First-principles data

HSE06 gives Ca2Au3Si (space group Pmm2) (on the lattice of Sr2Au3Si) a theoretical band gap of 0.00 eV.

CAM-B3LYP predicts that MgCdSe2 (space group P-4m2) has a theoretical band gap of 5.00 eV.